First-principles data

Tm2SiO5 [P21/c] / DFT-r2SCAN / compression modulus: 116 GPa
IrY3O7 [Cmcm, orthorhombic] / DFT-HSE06 / theoretical smallest direct band-gap energy E_g,dir: 1.73 eV
Zn2Au4Y3 [Amm2, orthorhombic], (111) facet / r²SCAN+rVV10 / surface energy per unit area: 1.4 J/m2
Ca2Ge3O8 [C2/m] / r²SCAN, Reuss's bound at 300 K / bulk modulus in the Reuss approximation at room temperature from the r2SCAN meta-GGA: 140.0 GPa
Nb2Ca2O7 [Fd-3m, cubic], (111) facet / DFT-r2SCAN / surface energy per unit area: 1.4 J/m2
RhMn2Ti3 [P4/mmm, tetragonal] / DFT-r2SCAN / maximum on-site magnetic moment: 1.09 Bohr magnetons / saturation magnetisation μ_0M_s: 0.09 T / abs(P(E_F)): 64 %
TaCo2B2 [I4/mmm] / DFT-r2SCAN / average volume per atom: 9 A^3/atom
MgBe2Se3 [Cc] / Boltzmann equation in r²SCAN / fractional contribution of intermode tunnelling to κ_ph at room temperature from the phonon Boltzmann equation in r2SCAN: 0.97 % / anisotropy factor κ_lat(max)/κ_lat(min) at room temperature from the BTE with the r2SCAN meta-GGA: 1.05 / smallest principal value of the lattice thermal conductivity tensor at room temperature from the Boltzmann transport equation with r²SCAN: 19.01 W/(m·K) / r2SCAN BTE mode-averaged phonon linewidth normalized by frequency at room temperature: 0.60 % / isotropic average of the lattice thermal conductivity tensor at room temperature (Boltzmann transport, r2SCAN meta-GGA): 19.45 W/(m·K) / direction-averaged κ_L (r2SCAN, 300 K, 20 nm grains): 4.18 W/(m·K)
Mo2Y5O12 [C2, monoclinic] / Boltzmann equation in r²SCAN+U / off-diagonal share of the phonon thermal conductivity at room temperature in an r2SCAN+U BTE calculation: 37.00 % / mean fractional phonon linewidth ⟨Γ/ω⟩ at room temperature from r²SCAN+U: 7.4 %
LaB3O6 [C2/c] / DFT-HSE06 / theoretical smallest direct band-gap energy E_g,dir: 7.34 eV / mass per unit volume: 4.20 g/cm^3 [measured: density 4.18 g/cm³ (monoclinic, single crystal)]
CuCd2AlS4 [Cm] / DFT-HSE06 / theoretical smallest direct band-gap energy E_g,dir: 1.70 eV / mass per unit volume: 4.01 g/cm^3 / decomposition energy ΔE_d (compound minus competing phases): 66 meV/atom
delafossite CuFeO2 [R-3m] / r²SCAN+U, Reuss's bound at 300 K / B_Reuss at room temperature at the r2SCAN+U level: 144.4 GPa [measured: bulk modulus 156 GPa (delafossite, powder, 3rd-order Birch-Murnaghan fit, high-pressure XRD)]